{"formula": "CH3CH2NHCH3* → CH3CHNHCH3* + H* on Ru(10-15)", "xc": "r²SCAN+rVV10//rev-vdW-DF2", "remark": "the same calculation in rev-vdW-DF2 missed its lab check", "activation energy from the adsorbed reactant [eV]": 0.51, "saddle-point energy with respect to the gaseous reactant [eV]": -1.56}
{"formula": "surface decomposition of C2H2* to CHC* + H* on the Si termination of Mo5Si3(110)", "xc": "rev-vdW-DF2", "remark": "this method missed its lab check", "activation energy from the adsorbed reactant [eV]": 1.62, "saddle-point energy with respect to the gaseous reactant [eV]": -1.10}
{"formula": "Mo(CH3C(CH2)(CH3)N)((CH3)3CN) dissociation to Mo((CH3)3CN) + CH3C(CH2)(CH3)N (all species adsorbed on Mo(111))", "xc": "RPBE//rev-vdW-DF2", "activation energy from the adsorbed reactant [eV]": 1.29}
{"formula": "reaction Co(Cp)* → Co(cyclo[CCHCHCHCH])* + H* on Co/Si-terminated CoSi(100) precovered with 13.7 Si per nm²", "case": "slab cell with a surface area of 1.17 nm²", "xc": "optB88-vdW//rev-vdW-DF2", "remark": "the same calculation in rev-vdW-DF2 missed its lab check on clean surfaces' barriers; the surface itself rearranges; the layer rearranges into a higher form than its reference, and a lower one may exist", "activation energy from the adsorbed reactant [eV]": 1.91}
{"formula": "HCN(ad) → CN(ad) + H(ad) on β-Mo2N(001) (Mo/N-terminated)", "xc": "optB88-vdW//rev-vdW-DF2", "remark": "the same calculation in rev-vdW-DF2 missed its lab check", "activation energy from the adsorbed reactant [eV]": 0.32, "saddle-point energy with respect to the gaseous reactant [eV]": -1.98}
{"formula": "reaction W(C6H6)* → W(cyclo[CCHCHCHCHCH])* + H* on Si-terminated tetragonal WSi2(112)", "xc": "RPBE//rev-vdW-DF2", "activation energy from the adsorbed reactant [eV]": 1.81}
{"formula": "scission of surface-bound CH2NCC into surface-bound CH2 and CCN on the Ni/Si termination of NiSi(111)", "xc": "optB88-vdW//rev-vdW-DF2", "remark": "the same calculation in rev-vdW-DF2 missed its lab check", "activation energy from the adsorbed reactant [eV]": 1.20}
{"formula": "the reaction SiH3* → SiH2* + H* on Si-terminated MnP-type RhSi(011) (axes b < a < c)", "xc": "rev-vdW-DF2", "remark": "this method missed its lab check", "activation energy from the adsorbed reactant [eV]": 0.20}
{"formula": "H transfer to the surface, AlH3(N(CH3)3)* → AlH2(N(CH3)3)* + H*, on Ni(111)", "xc": "rev-vdW-DF2", "remark": "this method missed its lab check; it probably has a faster way to split", "activation energy from the adsorbed reactant [eV]": 0.01, "saddle-point energy with respect to the gaseous reactant [eV]": -2.92}
{"formula": "the reaction Ni(Cp)* → Ni* + (Cp)* on Al/Ni-terminated NiAl(110) precovered with 2.1 I per nm²", "case": "0.94 nm² cell", "xc": "optB88-vdW//rev-vdW-DF2", "remark": "the same calculation in rev-vdW-DF2 missed its lab check on clean surfaces' barriers; only an estimate, as no saddle converged", "activation energy from the adsorbed reactant [eV]": 1.56, "reverse activation barrier from the separately adsorbed products [eV]": 0.46, "change in apparent activation energy relative to the clean surface, both measured from the gas phase [eV]": -0.32}
{"formula": "the reaction SiHI* → SiI* + H* on Si-terminated PtSi(011) (axes b < a < c)", "xc": "r²SCAN+rVV10//rev-vdW-DF2", "remark": "the same calculation in rev-vdW-DF2 missed its lab check", "activation energy from the adsorbed reactant [eV]": 0.39}
{"formula": "*SiCl2CH2CHCH2 → *CH2CHCH2 + *SiCl2 on the Si-terminated (111) facet of NiSi2", "xc": "optB88-vdW//rev-vdW-DF2", "remark": "the same calculation in rev-vdW-DF2 missed its lab check", "activation energy from the adsorbed reactant [eV]": 1.25}
{"formula": "decomposition of surface-bound ZnCl2 to surface-bound ZnCl and Cl on Rh(111) with 11.9 coadsorbed Zn atoms per nm²", "case": "slab cell with a surface area of 1.01 nm²", "xc": "rev-vdW-DF2", "remark": "this method missed its lab check on clean surfaces' barriers; the surface itself rearranges; an adsorbed state may be short-lived", "activation energy from the adsorbed reactant [eV]": 0.01}
{"formula": "the reaction Si3H8* → SiH3SiH2SiH2* + H* on Sc/Si-terminated ScSi(010) (axes c < a < b)", "xc": "rev-vdW-DF2", "remark": "this method missed its lab check; it probably has a faster way to split", "activation energy from the adsorbed reactant [eV]": 0.09, "saddle-point energy with respect to the gaseous reactant [eV]": -2.18}
{"formula": "scission of surface-bound CCHCHCCCHC into surface-bound CHCHCCCHC and a carbon adatom on Ir(211)", "xc": "optB88-vdW//rev-vdW-DF2", "remark": "the same calculation in rev-vdW-DF2 missed its lab check", "activation energy from the adsorbed reactant [eV]": 1.21}
{"formula": "cyclo[CCHCHCHCH]* → cyclo[CCCHCHCH]* + H* on Al-terminated θ-CuAl2(001)", "xc": "RPBE//rev-vdW-DF2", "remark": "the surface itself rearranges", "activation energy from the adsorbed reactant [eV]": 1.26}
{"formula": "Mo(CO)5* dissociation to Mo(CO)4* + CO* on Si-terminated MoSi2(112) (tetragonal phase)", "xc": "optB88-vdW//rev-vdW-DF2", "remark": "the same calculation in rev-vdW-DF2 missed its lab check", "activation energy from the adsorbed reactant [eV]": 0.47}
{"formula": "ligand dissociation over Si-terminated Mo3Si(110) (*Mo(CH3C(CH2)(CH3)N) → *Mo + *CH3C(CH2)(CH3)N)", "xc": "RPBE//rev-vdW-DF2", "remark": "the saddle has no imaginary mode on a rigid slab; an earlier saddle may be higher", "activation energy from the adsorbed reactant [eV]": 0.74}
{"formula": "reaction CH3CH(CH3)NCHCHNC(CH2)CH3(a) → CH3CH(CH3)NCHCNC(CH2)CH3(a) + H(a) on δ-Ni2Si(100), Ni termination, b < a < c axis convention", "xc": "RPBE//rev-vdW-DF2", "activation energy from the adsorbed reactant [eV]": 0.27, "saddle-point energy with respect to the gaseous reactant [eV]": -0.33}
{"formula": "reaction Ti(CH3CH(CH3)O)4* → Ti(CH3CH(CH3)O)3* + CH3CH(CH3)O* on Si-terminated C54-TiSi2(111)", "xc": "optB88-vdW//rev-vdW-DF2", "remark": "the same calculation in rev-vdW-DF2 missed its lab check", "activation energy from the adsorbed reactant [eV]": 1.34, "saddle-point energy with respect to the gaseous reactant [eV]": -0.73}
{"formula": "CH3C(O)CH2O* → CH3C(CH2)O* + O* on Cu(111)", "xc": "r²SCAN+rVV10//rev-vdW-DF2", "remark": "the same calculation in rev-vdW-DF2 missed its lab check", "activation energy from the adsorbed reactant [eV]": 1.04}
{"formula": "dissociation of adsorbed AlO into adsorbed Al and O on W(110)", "xc": "optB88-vdW//rev-vdW-DF2", "remark": "the same calculation in rev-vdW-DF2 missed its lab check", "activation energy from the adsorbed reactant [eV]": 0.09}
{"formula": "*Al(C2H5)F2 → *AlF2 + *C2H5 on the Al-terminated (100) facet of RuAl", "xc": "RPBE//rev-vdW-DF2", "activation energy from the adsorbed reactant [eV]": 1.24, "saddle-point energy with respect to the gaseous reactant [eV]": -0.47}
{"formula": "CH3C(C)C(CH)CH3(a) → CH3C(C)C(C)CH3(a) + H(a) on the (110) face of CsCl-prototype RuSi terminated by both Ru and Si", "xc": "rev-vdW-DF2", "remark": "this method missed its lab check", "activation energy from the adsorbed reactant [eV]": 0.35}